With LDA, we obtain for Re substituting for Cu in Cu2O in Pn-3m (1 in 16) (remark: doubtful: it includes the strain energy of another functional's geometry) a substitution energy of 3.63 eV. With r²SCAN+D3(BJ), we obtain for Sn2Ga2Y3 in C2/m, #12 a V/N of 24.4 Å³ per atom. Calculations on AlCu2Co3Ni6 in Immm, #71 with r²SCAN (remark: doubtful: it includes the strain energy of another functional's geometry) yield a mixing energy relative to Ni6Cu5Al and Ni6Co5Al in the Immm structure of 39.40 meV per atom. Calculations on a neutral Co-on-La antisite in MgLa2YCo in P4/mmm (30-atom cell) with HSE06 yield a density of states N(E) averaged over approximately EF ± 0.4 eV of 0.872 states/eV per atom, an electron spin polarization in an energy window around EF of 4.37 %, a net spin magnetisation per cell of 0.260 μB and a largest local spin magnetic moment μ_spin of 2.311 μB. With r²SCAN+rVV10, we obtain for magnesium-site tellurium (Te_Mg) in MgC2 in P42/mnm, #136 (1 in every 8 substituted) a theoretical largest energy gap near the Fermi level of 0.789 eV and a theoretical energy gap between occupied and unoccupied states of 0.789 eV. With r²SCAN, we obtain for a neutral aluminum vacancy (V_Al) (site 4 of 4) in Al4CdP4Se in R3m, #160 (supercell size: 40 atoms, reference: pure elements) a formation energy E_f of 5.34 eV. With AM05, we obtain for Mn4MoTi in F-43m, #216 a density of states N(E) averaged over approximately EF ± 0.4 eV of 1.447 states/eV per atom. Calculations on the (11-20) surface of Ag6TeO6 in R-3 (10.3 Å film) with HSE06 yield a conduction band minimum below the vacuum level of 4.34 eV. With HISS, we obtain for the (11-20) facet of CoV2BaO8 in P-3, #147 (7.7 Å thick film) a total magnetic moment per atom of 0.19 μ_B/atom. Calculations on PbGa3Pt2Ba2 in P1, #1 with N12 yield a density of states N(E) averaged over approximately EF ± 0.4 eV of 0.539 states/eV per atom. With LDA, we obtain for aluminum-site mercury (Hg_Al) in AlAg2KF6 in R-3, #148 (1 in every 4 substituted) (remark: doubtful: it includes the strain energy of another functional's geometry) a substitution energy of 9.44 eV. With LDA (VWN), we obtain for a (010)-oriented slab of In3Rh2Ir (approx. thickness: 13 Å, orientation: {110} (parent cubic basis)) a density of states N(E) averaged over approximately EF ± 0.2 eV of 0.529 states/eV per atom.